{"compound": "amorphous Al2O3 surface bearing 7.2 OH groups per nm²", "system": "Hf(NO3)4 adsorbed, surface cell area 1.11 nm²", "method": "transition-state theory on rev-vdW-DF2//r2SCAN+rVV10", "remark": "not checked against measurements; includes a surface proton's move; one patch of a glass that a learned potential made; the slab has a lower form", "Arrhenius activation energy of molecular desorption (250 °C) [eV]": 1.84, "log10 of the rate constant of molecular desorption in s⁻¹ (150 °C)": -2.0, "log10 of the rate constant of molecular desorption in s⁻¹ (250 °C)": 2.2, "log10 of the rate constant of molecular desorption in s⁻¹ (350 °C)": 5.0, "log10 of the rate constant of molecular desorption in s⁻¹ (450 °C)": 7.0}
{"compound": "amorphous SiO2 surface bearing 4.1 OH groups per nm²", "system": "Mo(C6H6)2 adsorbed on a full inhibitor layer of acetic acid (bound by AcOH + OH* → C2H3O2* + H2O; 3.4 per nm²), surface cell area 1.45 nm²", "method": "transition-state theory on HSE06-D3(BJ)//r2SCAN+rVV10", "remark": "not checked against measurements; a structure isn't fully relaxed; one patch of a glass that a learned potential made; the slab has a lower form; with estimated vibrations", "Arrhenius activation energy of molecular desorption (250 °C) [eV]": 0.63, "log10 of the rate constant of molecular desorption in s⁻¹ (150 °C)": 8.9, "log10 of the rate constant of molecular desorption in s⁻¹ (250 °C)": 10.3, "log10 of the rate constant of molecular desorption in s⁻¹ (350 °C)": 11.3}
{"compound": "amorphous HfO2 surface bearing 6.7 OH groups per nm²", "system": "aniline adsorbed, surface cell area 1.19 nm²", "method": "transition-state theory on ωB97M-V//r2SCAN+rVV10", "remark": "not checked against measurements; one patch of a glass that a learned potential made", "Arrhenius activation energy of molecular desorption (250 °C) [eV]": 1.37, "log10 of the rate constant of molecular desorption in s⁻¹ (150 °C)": 1.9, "log10 of the rate constant of molecular desorption in s⁻¹ (250 °C)": 5.1, "log10 of the rate constant of molecular desorption in s⁻¹ (350 °C)": 7.2, "log10 of the rate constant of molecular desorption in s⁻¹ (450 °C)": 8.7}
{"compound": "a-Si3N4 with 4.3 NH2/nm² and 4.3 NH/nm²", "system": "WCl5 adsorbed on a full inhibitor layer of acetylacetone (enol) (bound by Hacac + NH2* → C5H7O2* + NH3; 3.4 per nm²), less one molecule per cell,, surface cell area 1.16 nm²", "method": "transition-state theory on optB88-vdW//r2SCAN+rVV10", "remark": "not checked against measurements; one patch of a glass that a learned potential made; the slab has a lower form; with estimated vibrations", "Arrhenius activation energy of molecular desorption (400 °C) [eV]": 1.88, "log10 of the rate constant of molecular desorption in s⁻¹ (250 °C)": 0.9, "log10 of the rate constant of molecular desorption in s⁻¹ (400 °C)": 4.9, "log10 of the rate constant of molecular desorption in s⁻¹ (550 °C)": 7.5}
{"compound": "bare TiN(100)", "system": "MoCl5 adsorbed on a full inhibitor layer of pyridine (bound by pyridine → C5H4N* + ½ H2; 4.5 per nm²), less one molecule per cell,, 1.78 nm² cell", "method": "transition-state theory on optB88-vdW//r2SCAN+rVV10", "remark": "not checked against measurements; with estimated vibrations", "Arrhenius activation energy of molecular desorption (400 °C) [eV]": 2.79, "log10 of the rate constant of molecular desorption in s⁻¹ (250 °C)": -7.6, "log10 of the rate constant of molecular desorption in s⁻¹ (400 °C)": -1.6, "log10 of the rate constant of molecular desorption in s⁻¹ (550 °C)": 2.2}
{"compound": "clean Cu(111) surface", "system": "HfCl4 adsorbed on a full inhibitor layer of diethyl sulfide (bound by Et2S → C4H9S* + ½ H2; 2.7 per nm²), less one molecule per cell,, surface cell area 1.48 nm²", "method": "transition-state theory on rev-vdW-DF2//r2SCAN+rVV10", "remark": "not checked against measurements; with estimated vibrations", "Arrhenius activation energy of molecular desorption (250 °C) [eV]": 1.04, "log10 of the rate constant of molecular desorption in s⁻¹ (150 °C)": 4.5, "log10 of the rate constant of molecular desorption in s⁻¹ (250 °C)": 6.9, "log10 of the rate constant of molecular desorption in s⁻¹ (350 °C)": 8.5}
{"compound": "clean W(110) surface", "system": "pentakis(dimethylamido)tantalum adsorbed on a full inhibitor layer of acetylacetone (enol) (bound by Hacac → C5H7O2* + ½ H2; 2.7 per nm²), less one molecule per cell,, surface cell area 1.48 nm²", "method": "transition-state theory on r2SCAN+rVV10", "remark": "not checked against measurements; with estimated vibrations", "Arrhenius activation energy of molecular desorption (250 °C) [eV]": 0.99, "log10 of the prefactor of molecular desorption in s⁻¹ (250 °C)": 19.6, "log10 of the rate constant of molecular desorption in s⁻¹ (150 °C)": 7.8, "log10 of the rate constant of molecular desorption in s⁻¹ (250 °C)": 10.1, "log10 of the rate constant of molecular desorption in s⁻¹ (350 °C)": 11.6}
{"compound": "hydroxylated monoclinic ZrO2 (-111) surface with a bridging OH density of 4.5 nm⁻²", "system": "MoO2Cl2 adsorbed on a full inhibitor layer of butanal (bound by butanal + H* → C4H9O*; 3.0 per nm²), surface cell area 1.33 nm²", "method": "transition-state theory on optB88-vdW//r2SCAN+rVV10", "remark": "not checked against measurements; it binds more strongly between the inhibitors; rates may be too high at low temperature; with estimated vibrations", "Arrhenius activation energy of molecular desorption (400 °C) [eV]": 1.29, "log10 of the rate constant of molecular desorption in s⁻¹ (250 °C)": 6.1, "log10 of the rate constant of molecular desorption in s⁻¹ (400 °C)": 8.9, "log10 of the rate constant of molecular desorption in s⁻¹ (550 °C)": 10.7}
{"compound": "clean Ru(0001) surface", "system": "C6H6 adsorbed, surface cell area 1.01 nm²", "method": "transition-state theory on optB88-vdW//r2SCAN+rVV10", "remark": "not checked against measurements", "Arrhenius activation energy of molecular desorption (250 °C) [eV]": 2.13, "log10 of the rate constant of molecular desorption in s⁻¹ (150 °C)": -8.5, "log10 of the rate constant of molecular desorption in s⁻¹ (250 °C)": -3.6, "log10 of the rate constant of molecular desorption in s⁻¹ (350 °C)": -0.4, "log10 of the rate constant of molecular desorption in s⁻¹ (450 °C)": 2.0}
{"compound": "clean Mo(110) surface", "system": "CF3C2H4SH adsorbed, surface cell area 1.12 nm²", "method": "transition-state theory on r2SCAN+rVV10", "Arrhenius activation energy of molecular desorption (250 °C) [eV]": 1.82, "log10 of the prefactor of molecular desorption in s⁻¹ (250 °C)": 18.5, "log10 of the rate constant of molecular desorption in s⁻¹ (150 °C)": -3.2, "log10 of the rate constant of molecular desorption in s⁻¹ (250 °C)": 1.0, "log10 of the rate constant of molecular desorption in s⁻¹ (350 °C)": 3.8, "log10 of the rate constant of molecular desorption in s⁻¹ (450 °C)": 5.8}
{"compound": "wurtzite-type CoO(0001) surface with a bridging OH coverage of 5.7 nm⁻² (model of the native oxide of Co)", "system": "HfCl4 adsorbed, surface cell area 1.40 nm²", "method": "transition-state theory on optB88-vdW//r2SCAN+rVV10", "remark": "not checked against measurements; includes a rearrangement of the surface; this method nearly closes the oxide's gap", "Arrhenius activation energy of molecular desorption (250 °C) [eV]": 2.78, "log10 of the rate constant of molecular desorption in s⁻¹ (150 °C)": -16.0, "log10 of the rate constant of molecular desorption in s⁻¹ (250 °C)": -9.7, "log10 of the rate constant of molecular desorption in s⁻¹ (350 °C)": -5.4, "log10 of the rate constant of molecular desorption in s⁻¹ (450 °C)": -2.3}